DFT results

When Sc3InS6 in R3 is calculated with r²SCAN+rVV10, the total magnetic moment per atom is 0.0 μ_B/atom.

We ran r2SCAN on Ag2Ga2TeS3 in C2 and found that its total magnetic moment per atom is 0.0 μ_B/atom.

We ran r2SCAN on Sr3Cu4Sb4 in C2/m and found that its total magnetic moment per atom is 0.0 μ_B/atom.

When praseodymium oxysulfide in P-3m1 is calculated with r2SCAN (remark: 4f moments left out), the total magnetic moment per atom is 0.0 μ_B/atom.

We ran HSE06 on Pb4Hf3TiO12 in Pm and found that its total magnetic moment per atom is 0.0 μ_B/atom.

When Ti5GeSi2 in Cmcm is calculated with r2SCAN, the total magnetic moment per atom is 0.0 μ_B/atom.

We ran r2SCAN on palladium sulfate in C2/c and found that its total magnetic moment per atom is 0.0 μ_B/atom.

When Sm4IrTl in F-43m is calculated with r2SCAN (remark: 4f moments left out), the total magnetic moment per atom is 0.0 μ_B/atom.

When ε-silver vanadium oxide is calculated with HSE06, the total magnetic moment per atom is 0.0 μ_B/atom.

We ran HSE06+D3 on CuC2NH5I in P-1 and found that its total magnetic moment per atom is 0.0 μ_B/atom.

We ran r2SCAN on Nb3Al2N in P4_132 and found that its total magnetic moment per atom is 0.0 μ_B/atom.

When CdSb2O6 in P-31m is calculated with r2SCAN, the total magnetic moment per atom is 0.0 μ_B/atom.

We ran r²SCAN+rVV10 on CsSn2Bi2 in I4/mmm and found that its total magnetic moment per atom is 0.0 μ_B/atom.

When LiGeSbTe3 in P3m1 is calculated with r²SCAN+rVV10, the total magnetic moment per atom is 0.0 μ_B/atom.

We ran r²SCAN+rVV10 on In4BiP3 in Amm2 and found that its total magnetic moment per atom is 0.0 μ_B/atom.

We ran PBEsol on Ti4ZnIn3 in P4/mmm and found that its total magnetic moment per atom is 0.0 μ_B/atom.